DFT results

CaNi4In2 [I4/mcm] | r2SCAN | field gradient Vzz (Ca): 4.59 ×10²¹ V/m² | field gradient's asymmetry (Ca): 0.00 | quadrupole coupling size (Ca): 4.52 MHz | highest NQR line (Ca): 0.970 MHz | field gradient Vzz (Ni): -1.47 ×10²¹ V/m² | field gradient's asymmetry (Ni): 0.57
monoclinic BaFeNpO5 [No. 15] | r²SCAN+U | site moments (Fe): 3.32 μB | site moments (Np): 1.08 μB
tetragonal TiCuIn2 [No. 123] | r2SCAN | resistivity times mean free path along worst axis: 23.7 ×10⁻¹⁶ Ω m²
tetragonal YHfNi [No. 129] | r2SCAN | mean Bader charge (Y): 1.39 e | mean Bader charge (Hf): 1.03 e | mean Bader charge (Ni): -2.41 e